DFT results

Q: What does PET-MAD-S 1.6 (machine-learned potential) give for Bi replacing Se in GeSb<sub>2</sub>Se<sub>2</sub>Te<sub>2</sub> [R-3m] (1/8 substitution) (remark: doubtful: it relaxed to a cell whose proportions differ from the given one's by over 8%)?
A: The substitution energy is 0.17 eV.

Task: estimate the GGA-PBE result for the (10-10) surface of Sc5AlN6 [P31m] (5.4 Å film).
Answer: electron affinity 2.10 eV

Task: estimate the GGA-PBE result for BiSn<sub>2</sub>Sb<sub>3</sub>Te<sub>8</sub> [Pm].
Answer: volume 32.8 Å³/atom

Task: estimate the BLYP result for the (010) surface of MgV2O6 [C2/m] (6.9 Å film) (remark: doubtful: it includes the strain energy of another functional's geometry).
Answer: surface energy 0.33 J/m2

Task: estimate the LDA result for CoFeC<sub>2</sub>O<sub>6</sub> [R-3].
Answer: lattice constant a 4.599 Å and lattice constant c 14.34 Å

Task: estimate the PBE+D3(BJ) result for a sheet of ZrPtSe2Te2 [Pm] (2 layers).
Answer: mean distance to the nearest neighbour 2.616 Å, height between the outermost atoms 9.432 Å and mean spacing of the layers 5.927 Å

Q: What does r²SCAN+rVV10 give for B2 AlIr [Pm-3m] (remark: doubtful)?
A: The density of states within about 0.4 eV of the Fermi level is 0.231 states/eV per atom.

Q: What does SevenNet-l3i5 (machine-learned potential) give for a neutral O vacancy (site 3 of 3) in Ta<sub>2</sub>O<sub>5</sub> [Cmmm] (28-atom supercell, Ta-rich conditions)?
A: The formation energy is 1.98 eV.

Q: What does PET-OMAD-S+D3(BJ) (machine-learned potential) give for In4TeSeS2 [P3m1, trigonal]?
A: The volume is 27.1 Å³/atom.

Task: estimate the MACE-MPA-0+D3(BJ) (machine-learned potential) result for KNaBiNbO6 [F-43m].
Answer: volume 13.9 Å³/atom

Task: estimate the r²SCAN result for a (10-10) slab of NbTa<sub>5</sub>N<sub>6</sub> [P-62m] (slab thickness = 4.5 Å).
Answer: density of states within about 0.2 eV of the Fermi level 0.959 states/eV per atom

Task: estimate the r²SCAN result for a free-standing 2D crystal of HfTe<sub>2</sub> [P-3m1] (N = 2 layers).
Answer: density of states within about 0.2 eV of the Fermi level 0.220 states/eV per atom

Q: What does WC give for rhombohedral Al<sub>4</sub>C<sub>3</sub> [R-3m]?
A: The calculated smallest direct gap is 1.916 eV.

Experimentally, Al0.25Ga0.75N (alloy) has an optical gap of 4.2 eV (film, nanostructure, 10 K, approximate absorption edge, waveguide layer in GaN quantum dot heterostructure, photoluminescence excitation).
Q: What does HSE06@PBE give for AlGa<sub>3</sub>N<sub>4</sub> [Cm]?
A: The calculated band gap is 3.49 eV.

Q: What does GGA-PBE give for a (110) slab of zircon-type ZrSiO<sub>4</sub> (slab thickness = 4.7 Å)?
A: The electron affinity is 3.88 eV.

Q: What does GGA-PBEsol give for a (100) slab of MnCaSi [P4/nmm] (slab thickness = 3.9 Å)?
A: The density of states within about 0.2 eV of the Fermi level is 0.903 states/eV per atom and the largest spin moment on one atom is 2.843 μB.

Task: estimate the PET-OMAD-S (machine-learned potential) result for a neutral Pb vacancy in Li3Pb [Fm-3m] (32-atom cell, Pb-rich).
Answer: formation energy 1.19 eV

Q: What does revPBE give for a (11-20) slab of WHfN<sub>2</sub> [P-6m2] (slab thickness = 5.8 Å)?
A: The work function is 3.62 eV.

Q: What does r²SCAN give for a (100) slab of GeSiO<sub>4</sub> [P2<sub>1</sub>] (slab thickness = 4.3 Å)?
A: The calculated smallest direct gap is 5.082 eV.

Q: What does GGA-PBE give for ZnMg<sub>3</sub>Cd<sub>2</sub>O<sub>6</sub> [Cm]?
A: The mean distance from Zn to its 4 nearest neighbours is 2.039 Å and the mean distance from Mg to its 4 nearest neighbours is 2.003 Å.

Task: estimate the GGA-PBEsol result for a neutral Rh-on-Y antisite in YRh2 [Fd-3m] (24-atom cell, Rh-rich).
Answer: formation energy 0.60 eV

Task: estimate the GGA-PBEsol result for Sb replacing Mg in double perovskite WMgBa<sub>2</sub>O<sub>6</sub> (1/4 substitution).
Answer: calculated gap between filled and empty levels 0.000 eV

Q: What does GGA-PBEsol give for Bi replacing Ti in TiMg<sub>2</sub>SiO<sub>6</sub> [R3] (1/4 substitution)?
A: The lattice constant a is 4.994 Å, the lattice constant c is 13.51 Å, the mean distance from the doped site to its 6 nearest neighbours is 2.208 Å and the change in volume per atom is 2.596 %.

Task: estimate the RPBE result for a neutral Sn vacancy in SnMg<sub>2</sub>SiN<sub>4</sub> [I-4] (32 atoms per supercell).
Answer: net spin moment of the cell 4 μB and largest spin moment on one atom 0.520 μB